Computed values

With r²SCAN with HSE06 band edges, we obtain for Mn_Ca in BaCaO2 (Pnma) (in the growth that favours it most) a formation energy with Fermi level at valence band top (charge 0) of 0.21 eV.